MgCdO₂ [R-3m], native Mg interstitial (Mgᵢ), at the chemical potential limit most favorable to the defect
functional: r2SCAN with HSE06 band edges
remark: further charges may be stable
formation energy with Fermi level in mid gap: 3.91 eV